Computed values

rev-vdW-DF2//r²SCAN+rVV10 run on bare Ru(0001), reaction SiCl4 → SiCl3* + Cl* (dissociative adsorption), 1.01 nm² cell (remark: not checked against measurements; other bonds change too) finished: E(product) − E(separated reactants) = -3.06 eV
rev-vdW-DF2//r²SCAN+rVV10 run on clean Ir(111) surface, etch step O3(g) → O (on 1 Ir) + O2 (on 2 Ir) (O3 breaking its O-O bond), 1.02 nm² cell (remark: not checked against measurements; its electronic state is in doubt) finished: energy of the product relative to the separated reactants = -3.55 eV
optB88-vdW//rev-vdW-DF2 run on elementary step *HCl → *Cl + *H on Rh(111) (remark: not checked against measurements) finished: energy of reaction with all species adsorbed separately = -1.43 eV
HSE06-D3(BJ)//r²SCAN+rVV10 run on amorphous SiO2 with 4.1 OH per nm², reaction [C2H3O2]* + Mo(PhEt)2 → [C2H3O2]Mo(PhEt)* + PhEt (Mo(PhEt)2 = bis(ethylbenzene)molybdenum) at a full inhibitor layer of acetic acid (bound by AcOH + OH* → C2H3O2* + H2O; 3.4 per nm²), 1.45 nm² cell (remark: not checked against measurements; one patch of a glass that a learned potential made; the slab has a lower form) finished: reaction energy before product desorption, relative to the separated reactants = 0.70 eV
optB88-vdW//r²SCAN+rVV10 run on clean W(110) surface, reaction Mo(CO)6 → Mo(CO)5* + CO* at a full inhibitor layer of (dimethylamino)trimethylsilane (bound by SiMe3(NMe2) → SiC5H14N* + ½ H2; 2.0 per nm²), 1.48 nm² cell (remark: not checked against measurements; the inhibitors move aside, over an unknown barrier) finished: reaction energy before product desorption, relative to the separated reactants = -3.55 eV
r²SCAN+rVV10//rev-vdW-DF2 run on surface reaction MoO(ads) → Mo(ads) + O(ads) on Mo(321) (remark: this method puts whole depositions too far uphill) finished: energy of reaction with all species adsorbed separately = 0.22 eV
r²SCAN on r²SCAN+rVV10 geometries run on methyl-terminated OSG (SiCOH) with Me/Si = 1.0 (Si22C22O33H66 cell), reaction Si-O + HF → Si-F + H-O of one molecule with one Si-O bond, at one 1.63 Å bond picked for a low transition state, with the attacked Si bonded to 3 O and 1 C, and the leaving O to 2 Si at an angle of 132° to the bond (remark: the same calculation in r2SCAN+rVV10 missed its lab check on reaction energies; the glass is a bond-switching model) finished: reaction energy relative to the gas-phase molecule and the pristine glass (negative = exothermic) = -0.18 eV
r²SCAN+rVV10 run on TiN(111) covered by a complete O layer continuing the N sublattice, with H on one third of the O atoms, reaction O-H* + CoCp2 → O-Co(C5H5)* + CpH (CoCp2 = bis(cyclopentadienyl)cobalt), 0.93 nm² cell (remark: not checked against measurements) finished: ΔE_rxn (separated reactants → separated products) = 0.16 eV, ΔEr for non-interacting reactants going to non-interacting products, with the surface annealed = 0.02 eV